At the r2SCAN level, post-perovskite CaRhO3 (remark: the magnetic order is undecided) shows a net spin moment of 0.20 μB per atom.
At the RPBE level, a (210)-oriented surface of NbSi (Pnma, No. 62) shows a RPBE ΔE_ads(*N) of -0.42 eV.